{"compound": "a single In adatom on Cu(111)", "method": "r2SCAN+rVV10", "adatom–Cu bond length (shortest) at the lowest-barrier diffusion transition state [angstrom]": 2.63, "perpendicular height at the transition state for the most favourable hop, referenced to the clean surface's highest atom [angstrom]": 2.25, "net Bader charge at the saddle point of the lowest-energy hopping path [e]": 0.41, "adatom local spin magnetic moment, magnitude, by Hirshfeld analysis at the saddle of the minimum-barrier hop [Bohr magnetons]": 0.00}